Simulation summary

* corundum-type Mg4Nb2O9: DD-r²SCANH with spin-orbit coupling difference between the lowest direct and fundamental band gaps (E_dir − E_g) in DD-r2SCANH 0.00 eV
* ZrCoNi (Imma), (110) surface: r²SCAN adsorption energy of H2O calculated with the r²SCAN functional -1.11 eV, adsorption energy of NH3 calculated with the r²SCAN functional -1.28 eV, r2SCAN adsorption energy difference (H2O minus NH3) 0.174 eV
* hexagonal TlY3N2 (P63/mmc), (10-12) slab: r²SCAN work function φ 3.0 eV
* orthorhombic Ba2PdGe3 (Fmmm): GGA-PBEsol atomic volume 26 A^3/atom
* cubic NaCu6O8 (Fm-3m), (111) slab: r²SCAN r²SCAN adsorption energy of O 3.09 eV, adsorption energy of OH calculated with the r²SCAN functional 0.93 eV, r2SCAN adsorption energy of O relative to that of OH 2.15 eV
* hexagonal In2TeS (P-6m2): HSE calculated smallest direct gap 0.66 eV, calculated band-gap energy (incl. SOC) 0.37 eV
* Li2CdO2 (P-3m1): r²SCAN calculated smallest direct gap 2.93 eV
* orthorhombic Y6CoTe2 (Amm2), elements: Co and Te: r²SCAN energy cost of the most favourable interchange of one cobalt atom and one tellurium atom 1.66 eV
* SrB4Se7 (Pmn21), (010) surface: r²SCAN surface energy 0.4 J m⁻²
* tetragonal PbHfO4 (I41/a): r²SCAN+rVV10 density 10.46 g/cm^3, signed distance to the hull of all other phases (positive above) 45 meV/atom, atomisation energy per atom 5.93 eV per atom
* Sr7Nb6O21 (R-3): r²SCAN net spin moment 0.0 μB per atom
* tetragonal Ti3O4 (I4/mmm): r²SCAN density 4.97 g/cm^3, signed distance to the hull of all other phases (positive above) 40 meV/atom, atomisation energy per atom 6.64 eV per atom, total DOS at the Fermi energy 0.30 per eV per atom
* rhombohedral Mg3Ga2S6 (R-3m): HSE calculated band gap 2.4 eV
* Gd5Y3O12 (I212121), (101) surface: r²SCAN surface energy 1.3 J m⁻²
* orthorhombic Ta3AlC (Cmcm), interstitial Si: r²SCAN M_tot(host cell + one Si atom) − M_tot(host cell) 0.00 μB
* bixbyite In2O3 (Ia-3): r²SCANh formation enthalpy -1.9 eV per atom; vs expt.: formation enthalpy -926 kJ/mol (bixbyite)
* triclinic Tl3SiTe3 (P-1), (1-10) slab: r²SCAN+rVV10 surface energy 0.3 J m⁻²
* TbPt4Ag (Cmmm): r²SCAN G 60 GPa, Young's modulus (Y) 161 GPa
* BiAl(BO3)2 (R-3): r²SCAN density 5.77 g/cm^3, signed distance to the hull of all other phases (positive above) 1 meV/atom, atomisation energy per atom 5.99 eV per atom
* Zr3ZnGa3 (C2/m), (100) surface: r²SCAN surface energy 1.8 J m⁻²
* triclinic Ca16Cr15AsO48 (P-1): r²SCAN+U (remark: the magnetic order is undecided) net spin moment 0.0 μB per atom
* tetragonal MnGa4Al (I4/mcm): r²SCAN formation enthalpy 0.0 eV per atom
* cubic Ho3Cu3Sb4 (I-43d): r²SCAN atomic volume 22 A^3/atom
* tetragonal MgHfIn2 (P4/mmm), (111) slab: RPBE (remark: on (111), next to Hf) dissociative adsorption barrier of gas-phase H2O (RPBE) 0.09 eV, dissociation barrier of adsorbed H2O (RPBE) 0.55 eV, RPBE transition-state energy for H2O dissociation 0.09 eV
* tetragonal Sr5Cu2O8 (I4/mmm): r²SCAN bulk elastic modulus 107 GPa
* triclinic AlW3O8 (P-1): r²SCAN+U formation enthalpy -2.3 eV per atom
* trigonal Ti6N (P-31c), (0001) slab: r²SCAN work function φ 4.5 eV
* hexagonal Li3Cd3Sn (P63/m): RPBE relative adsorption energy E_ad(O) − E_ad(OH) at the RPBE level 0.45 eV
* monoclinic Mg4ZnO5 (C2/m): the study of doping limits (r²SCAN, against HSE06's band edges) n-type Fermi-level pinning position below the conduction band edge 1.34 eV, p-type Fermi-level pinning energy above the valence-band maximum 0.35 eV
* monoclinic Ni2Ru (C2/m), (310) slab, slab: large: RPBE E_ad of F using RPBE -0.006 eV
* tetragonal Hf5IrSb2 (I4/mcm), (100) slab: r²SCAN surface energy 1.3 J m⁻²
* CuAlP2S6 (P21/c): r²SCAN energy separation to the next conduction band at the CBM 0.22 eV, minimum energy spacing between the highest and second-highest valence bands near the band edge 0.00 eV, m_h* along the lightest direction 0.82 mₑ, maximum eigenvalue of the hole effective-mass tensor 12.72 mₑ, absolute VBM offset between spin channels 0.00 eV, energy separation to the next band at the valence band maximum 0.06 eV